{"compound": "B20 RuGe", "system": "-2% strain applied along the [110] axis", "method": "DFT-PBEsol", "mass per unit volume [g/cm3]": 10.31, "average nearest-neighbor distance ⟨dNN⟩ [Å]": 2.442, "min. Ge–1NN distance [Å]": 2.435, "maximum first-shell bond length around germanium [Å]": 3.027, "⟨ε⊥⟩ [%]": 0.627}
{"compound": "Ge8SSe4Te3", "space_group": "Pm", "system": "+1.5% uniaxial strain along [010]", "method": "DFT (r2SCAN)", "electron band mass [m_0]": 0.27}
{"compound": "Al3PAs2", "space_group": "P3m1", "system": "+1.5% biaxial strain in the (11-20) plane", "method": "HSE06@PBE", "computed min. direct gap [eV]": 2.502}
{"compound": "NbTaC2", "space_group": "P-6, #174", "system": "in the TaNbN2 lattice", "method": "DFT (LDA)", "N(E) within ~0.4 eV of EF [states/eV per atom]": 0.569}